DFT results

According to ωB97M-V/SMD//B3LYP-D4, the aqueous cleavage of the Si-N bond of Si(OH)3-NHCH3 (a cluster model of SiCN) by H3PO4 (3 further explicit waters, etchant at 1 mol/L, associative path) (remark: this method missed its lab check; ωB97M-V's Si-N barriers are far below those from measured etch rates) has a Gibbs free energy barrier at 25 °C (largest rise from the reactants or any preceding minimum) of 29.5 kJ mol⁻¹ and a log10(k_Eyring/s⁻¹) per bond at 25 °C with 1 mol/L etchant of 7.6. At the TASK on r2SCAN geometries level, F-43m 3C-SiC with Ga impurities filling 6.25% of the Si sites (N_Ga = 3.0×10²¹ cm⁻³) (neutral dopants in a periodic supercell, undoped r2SCAN lattice parameters, without SOC) (remark: not checked against measurements) shows an rms hole–defect scattering matrix element of the dopant multiplied by supercell volume Ω, for q = 1.02 Å⁻¹ at 0.17 eV from the valence band maximum of 57 eV Å³. At the LAK on r2SCAN geometries level, an O atom (bonded to 3 Ga and 1 Zn; to 3 Ga without the defect; 2.45 Å from the defect) at interstitial H (charge -1; as H on metal; nearest metals Ga at 1.7 Å, Ga at 1.8 Å, Ga at 3.2 Å, Ga at 3.3 Å and Ga at 3.6 Å) in amorphous Ga-Zn-O with Ga:Zn = 2:1 (remark: such values missed their lab check; a learned potential made the glass; usually not the lowest form at this charge; includes a lasting rearrangement of the glass) shows a nuclear quadrupole coupling constant C_Q of ¹⁷O of -2.36 MHz. According to r2SCAN+rVV10, the reaction Si-C + NH3 → Si-NH2 + H-C of one molecule with one Si-C bond in amorphous SiOCN with 11% H (modelled as Si40O40N18C10H14) (at one 1.88 Å bond picked as typical, with the attacked Si bonded to 2 O, 1 N and 1 C, and the leaving C to 2 H and 2 Si at angles of 106°, 106° and 129° to the bond) (remark: this method missed its lab check on reaction energies; the glass is a bond-switching model) has a ΔE_rxn (vs. free molecule + empty glass, negative = favourable) of 0.85 eV.